{"formula": "gallium(III) arsenide", "case": "palladium dopant on a gallium site, spin-3/2 center with charge 0 and near-T_d symmetry", "xc": "DD-PBE0 on HSE06 geometries", "remark": "the ground state is unsure", "net spin magnetization summed over all As sites [electrons]": 1.74, "net spin magnetization summed over all Ga sites [electrons]": 0.45, "net spin magnetization summed over all Pd sites [electrons]": 0.81}